[r2SCAN on r2SCAN+rVV10 geometries] La dopant on the Hf site at the 180° (010) domain wall in orthorhombic Pca2_1 Hf₀.₅Zr₀.₅O₂, with the tetragonal pattern kept and the polar layers in register, cations ordered in planes that alternate along c, at +1% biaxial strain across the polar axis, charge -1, defect at (0, 0, 0) of the non-polar parent's cell, one defect per 53 Å² of wall, wall moving with oxygen staying in its cation tetrahedron (remark: not checked against measurements): clean-wall barrier for an equal wall area = 0.203 eV
[HSE06 on r2SCAN+rVV10 geometries] Y substituting for Hf paired with an O vacancy at the 180° domain wall on (100) in polar orthorhombic (Pca2₁) HfO₂, tetragonal order retained and polar layers in registry across the DW, defect charge +1, sites (0, 0, 0) and (0.25, -0.25, -0.25) of the nonpolar reference cell, O site coordination 3, 1 pair/51 Å² of DW, DW propagation by intra-tetrahedral O displacement (remark: not checked against measurements; depends on the cell's width): clean-wall barrier for an equal wall area = 0.337 eV
[r2SCAN on r2SCAN+rVV10 geometries] Sc in place of Al paired with O in place of N at the 180° domain wall on (11-20) in wurtzite AlN, the armchair inversion boundary, charge +1, defect at (0.333, 0.667, 0) and (-0.333, 0.333, 0) of the non-polar parent's cell, one defect per 107 Å² of wall, wall moving held flat (remark: not checked against measurements): clean-wall barrier for an equal wall area = 2.048 eV
[HSE06 on r2SCAN+rVV10 geometries] Hf in place of Al at the 180° domain wall on (21-30) in wurtzite AlN, an IDB* with a kink every 2½ cells, whose step moves those kinks, at -2% biaxial strain across the polar axis, charge +1, one defect per 81 Å² of wall (remark: not checked against measurements): clean-wall barrier for an equal wall area = 1.235 eV
[LDA on r2SCAN+rVV10 geometries] N dopant on the O site at the 180° (010) domain wall in orthorhombic Pca2_1 Hf₀.₅Zr₀.₅O₂, with the tetragonal pattern reversed and the polar layers in register, which is locally Pbca, cations ordered in planes that alternate along c, at +1% biaxial strain across the polar axis, charge -1, defect at (0.25, 0.25, 0.25) of the non-polar parent's cell, 4-fold O site, one defect per 53 Å² of wall, wall moving with oxygen crossing the cation plane (remark: not checked against measurements): clean-wall barrier for an equal wall area = 0.783 eV
[LDA on r2SCAN+rVV10 geometries] Y in place of Hf paired with a vacancy of O at the 180° domain wall on (100) in polar orthorhombic (Pca21) Hf0.5Zr0.5O2, with the tetragonal pattern reversed and the polar layers in register, cations ordered in planes that alternate along c, charge +1, defect at (0, 0, 0) and (0.25, -0.25, 0.25) of the non-polar parent's cell, 3-fold O site, one defect per 51 Å² of wall, wall moving with oxygen crossing the cation plane (remark: not checked against measurements): clean-wall barrier for an equal wall area = 0.138 eV
[PBEsol on r2SCAN+rVV10 geometries] N in place of O at the head-to-tail 90° domain wall on (011) in polar orthorhombic (Pca21) HfO2, a twin that exchanges b and c, by the operation (a,c,b), charge -1, defect at (0.25, 0.75, 0.75) of the non-polar parent's cell, 3-fold O site, one defect per 74 Å² of wall, wall moving with oxygen staying in its cation tetrahedron (remark: not checked against measurements): clean-wall barrier for an equal wall area = 0.079 eV
[r2SCAN+rVV10] substitutional Li on the Al site at the 180° domain wall lying in the (101̄0) plane of wurtzite AlN, IDB* zigzag inversion boundary, net charge -2 on the defect, defect density on the wall 1 per 93 Å², wall moving as a whole flat front (remark: not checked against measurements): clean-wall barrier for an equal wall area = 3.109 eV
[PBEsol on r2SCAN+rVV10 geometries] Ga in place of Zn at the 180° domain wall on (21-30) in wurtzite ZnO, an IDB* with a kink every 2½ cells, whose step moves those kinks, charge +1, one defect per 89 Å² of wall (remark: not checked against measurements): clean-wall barrier for an equal wall area = 0.482 eV
[r2SCAN+rVV10] Al in place of Hf paired with a vacancy of O at the 180° domain wall on (010) in polar orthorhombic (Pca21) HfO2, with the tetragonal pattern kept and the polar layers in register, charge +1, defect at (0, 0, 0) and (-0.25, -0.25, -0.25) of the non-polar parent's cell, 3-fold O site, one defect per 53 Å² of wall, wall moving with oxygen staying in its cation tetrahedron (remark: not checked against measurements): clean-wall barrier for an equal wall area = 0.264 eV
[r2SCAN on r2SCAN+rVV10 geometries] O-site vacancy at the (110)-plane 180° domain wall in Pca2₁ orthorhombic HfO₂, with the tetragonal pattern reversed and the polar layers in register, charge +2, defect at (0.25, 0.75, 0.25) of the non-polar parent's cell, 3-fold O site, one defect per 73 Å² of wall, wall moving with oxygen crossing the cation plane (remark: not checked against measurements; depends on the cell's width): clean-wall barrier for an equal wall area = 0.283 eV
[r2SCAN+rVV10] Ge in place of Al at the 180° domain wall on (10-10) in wurtzite AlN, the zigzag inversion boundary IDB*, charge +1, one defect per 185 Å² of wall, wall moving held flat (remark: not checked against measurements): clean-wall barrier for an equal wall area = 6.034 eV
[HSE06 on r2SCAN+rVV10 geometries] Ta in place of Al at the 180° domain wall on (11-20) in wurtzite AlN, the armchair inversion boundary, charge +2, one defect per 107 Å² of wall, wall moving held flat (remark: not checked against measurements): clean-wall barrier for an equal wall area = 2.017 eV
[LDA on r2SCAN+rVV10 geometries] substitutional Mg atom occupying the Li site at the (112̄0) wall between 180° domains in R3c LiNbO₃, Y wall, defect charge +1, fractional position (0.25, 0.25, 0.25) in the non-polar parent's rhombohedral cell, areal density one defect per 82 Å² (remark: not checked against measurements): clean-wall barrier for an equal wall area = 0.141 eV
[PBEsol on r2SCAN+rVV10 geometries] substitutional Nb on the Ti site at the 180° domain wall lying in the (110) plane of tetragonal PbTiO₃, strained to match SrTiO₃ in a and b, defect carrying charge +1 at (0.5, 0.5, 0.5) in units of the non-polar parent's lattice vectors, sheet density of one defect per 91 Å² of wall (remark: not checked against measurements): clean-wall barrier for an equal wall area = 0.330 eV
[r2SCAN+rVV10] Ti in place of Ga at the 180° domain wall on (10-10) in wurtzite GaN, the zigzag inversion boundary IDB*, charge +1, one defect per 99 Å² of wall, wall moving held flat (remark: not checked against measurements): clean-wall barrier for an equal wall area = 3.439 eV
[LDA on r2SCAN+rVV10 geometries] La in place of Zr paired with a vacancy of O at the 180° domain wall on (010) in polar orthorhombic (Pca21) ZrO2, with the tetragonal pattern reversed and the polar layers in register, which is locally Pbca, charge +1, defect at (0, 0, 0) and (0.25, -0.25, 0.25) of the non-polar parent's cell, 3-fold O site, one defect per 54 Å² of wall, wall moving with oxygen crossing the cation plane (remark: not checked against measurements): clean-wall barrier for an equal wall area = 0.690 eV
[LDA on r2SCAN+rVV10 geometries] Gd dopant on the Hf site at the 180° (100) domain wall in orthorhombic Pca2_1 HfO₂, tetragonal mode in phase across the wall, in-register polar layers, -1 charge state, defect position (0, 0, 0) in nonpolar parent cell units, one defect every 51 Å² of wall, non-crossing wall motion (O within its cation tetrahedron) (remark: not checked against measurements; depends on the cell's width): clean-wall barrier for an equal wall area = 0.316 eV
[HSE06 on r2SCAN+rVV10 geometries] N vacancy at the 180° domain wall on (213̄0) in wurtzite GaN, IDB* wall with one kink per 2.5 unit cells, moving by kink propagation, q = +1, wall area per defect 87 Å² (remark: not checked against measurements): clean-wall barrier for an equal wall area = 1.137 eV
[r2SCAN+rVV10] substitutional Al on the Zn site at the 180° domain wall lying in the (213̄0) plane of wurtzite ZnO, IDB* wall with one kink per 2.5 unit cells, moving by kink propagation, q = +1, wall area per defect 89 Å² (remark: not checked against measurements): clean-wall barrier for an equal wall area = 0.491 eV
[LDA on r2SCAN+rVV10 geometries] Sc substituting for Ga paired with O substituting for N at the 180° domain wall on (101̄0) in wurtzite GaN, zigzag-type IDB*, q = +1, defect coordinates (0.333, 0.667, 0) and (0.333, 0.667, -0.5) referred to the non-polar parent structure, defect coverage of one per 99 Å² of wall, planar wall displacement (remark: not checked against measurements): clean-wall barrier for an equal wall area = 3.459 eV
[PBEsol on r2SCAN+rVV10 geometries] La substituting for Hf paired with an O vacancy at the 180° domain wall on (110) in polar orthorhombic (Pca2₁) HfO₂, with the tetragonal pattern reversed and the polar layers in register, charge +1, defect at (0, 0, 0) and (0.25, -0.25, 0.25) of the non-polar parent's cell, 3-fold O site, one defect per 73 Å² of wall, wall moving with oxygen crossing the cation plane (remark: not checked against measurements; depends on the cell's width): clean-wall barrier for an equal wall area = 0.276 eV
[r2SCAN on r2SCAN+rVV10 geometries] Sr dopant on the Zr site at the 180° (010) domain wall in orthorhombic Pca2_1 ZrO₂, defect of charge -2 at (0, 0, 0) in paraelectric parent coordinates, one per 54 Å² of Pbca-like wall, tetragonal pattern inverted, polar layers unshifted, oxygen traversing the cation plane as the wall advances (remark: not checked against measurements): clean-wall barrier for an equal wall area = 0.688 eV
[HSE06 on r2SCAN+rVV10 geometries] O-site vacancy at the (100)-plane 180° domain wall in Pca2₁ orthorhombic Hf₀.₅Zr₀.₅O₂, tetragonal distortion in phase across the boundary, polar layers not offset, cation planes alternating along the c axis, net charge +2, defect at nonpolar parent coordinates (0.25, 0.75, 0.25), O site of coordination number 3, 51 Å² of boundary per defect, boundary motion with O confined to its cation tetrahedron (remark: not checked against measurements; depends on the cell's width): clean-wall barrier for an equal wall area = 0.297 eV
[r2SCAN+rVV10] K_Pb defect at a head-to-tail 90° (101) domain wall in tetragonal PbTiO₃, one defect per 89 Å² of domain wall, in charge state -1, at reduced coordinates (0, 0, 0) of the nonpolar parent cell (remark: not checked against measurements; a lower bound): clean-wall barrier for an equal wall area = 0.043 eV
[r2SCAN on r2SCAN+rVV10 geometries] Mg_Al–V_N pair at the 180° (101̄0) DW in wurtzite-phase AlN, zigzag-type IDB*, q = +2, defect coordinates (0.333, 0.667, 0) and (-0.333, 0.333, 0) referred to the non-polar parent structure, defect coverage of one per 93 Å² of wall, planar wall displacement (remark: not checked against measurements): clean-wall barrier for an equal wall area = 3.110 eV
[HSE06 on r2SCAN+rVV10 geometries] O-site vacancy at the (010)-plane 180° domain wall in Pca2₁ orthorhombic ZrO₂, opposite tetragonal-mode signs in the two domains, no polar-layer offset (locally Pbca), q = +2, defect at nonpolar parent coordinates (0.25, 0.75, 0.25), 3-coordinate O site, 54 Å² of DW per defect, DW motion with O crossing the cation plane (remark: not checked against measurements): clean-wall barrier for an equal wall area = 0.768 eV
[HSE06 on r2SCAN+rVV10 geometries] N vacancy at the 180° domain wall on (101̄0) in wurtzite AlN, IDB* zigzag inversion boundary, net charge +1 on the defect, defect density on the wall 1 per 185 Å², wall moving as a whole flat front (remark: not checked against measurements): clean-wall barrier for an equal wall area = 5.947 eV
[PBEsol on r2SCAN+rVV10 geometries] Al in place of Hf paired with a vacancy of O at the 180° domain wall on (010) in polar orthorhombic (Pca21) Hf0.5Zr0.5O2, with the tetragonal pattern reversed and the polar layers in register, which is locally Pbca, cations ordered in planes that alternate along c, charge +1, defect at (0, 0, 0) and (-0.25, -0.25, 0.25) of the non-polar parent's cell, 3-fold O site, one defect per 53 Å² of wall, wall moving with oxygen crossing the cation plane (remark: not checked against measurements): clean-wall barrier for an equal wall area = 0.729 eV
[r2SCAN+rVV10] Y substituting for Zr paired with an O vacancy at the 180° domain wall on (010) in polar orthorhombic (Pca2₁) ZrO₂, for a complex in the +1 charge state at (0, 0, 0) and (0.25, -0.25, 0.25) of the nonpolar parent cell, one per 54 Å² of wall, 3-fold oxygen site, tetragonal distortion inverted, polar layers in registry, Pbca-like wall advancing as O moves through the cation plane (remark: not checked against measurements): clean-wall barrier for an equal wall area = 0.656 eV
[r2SCAN+rVV10] substitutional C on the N site at the 180° domain wall lying in the (213̄0) plane of wurtzite AlN, IDB*-type domain wall, kink period 2½ cells, stepping by propagation of existing kinks, biaxially strained +4% normal to the polar direction, charge -1, one defect for every 83 Å² of wall (remark: not checked against measurements): clean-wall barrier for an equal wall area = 0.665 eV
[HSE06 on r2SCAN+rVV10 geometries] Ba in place of Hf at the 180° domain wall on (010) in polar orthorhombic (Pca21) Hf0.5Zr0.5O2, with the tetragonal pattern reversed and the polar layers in register, which is locally Pbca, cations ordered in planes that alternate along c, charge -2, defect at (0, 0, 0) of the non-polar parent's cell, one defect per 53 Å² of wall, wall moving with oxygen crossing the cation plane (remark: not checked against measurements): clean-wall barrier for an equal wall area = 0.849 eV